We ran RPBE ΔSCF on r²SCAN+rVV10 geometries on a surface Rh atom (bonded to 9 Rh, and to Cl and Mo of the adsorbate; 0.2 Å above the adsorbate-free surface's top heavy atom; one of 2 alike) beside the adsorbed product of the step MoCl5 → MoCl4* + Cl* on bare Rh(111) slab (coverage 1.01 per nm²) (remark: its lab check passed, but had no case like this; the product may have lower forms) and found that its Rh 3d5/2 BE (vs. E$_F$, one-point calibration to experiment) is 306.97 eV and its Rh 3d5/2 CLS relative to the substrate component is -0.25 eV.